DFT-r2SCAN run on Ni3AuSi6 (R-3m, rhombohedral) finished: Ni-projected mean phonon frequency = 242 1/cm, Au-projected mean phonon frequency = 78 1/cm, Si-projected mean phonon frequency = 308 1/cm